| Compound | Case | Theory | Effective coordination number of Ce | Mean bond length of Ce [Å] | Effective coordination number of Zr | Mean bond length of Zr [Å] | Effective coordination number of O | Mean bond length of O [Å] |
|---|---|---|---|---|---|---|---|---|
| polar Pca2₁ phase of ZrO2 with 6.25 cat.% Ce | (001) film, +1% epitaxial strain, one Zr30Ce2O64 SQS supercell | r²SCAN+rVV10 | 6.7 | 2.275 | 6.7 | 2.155 | 3.4 | 2.159 |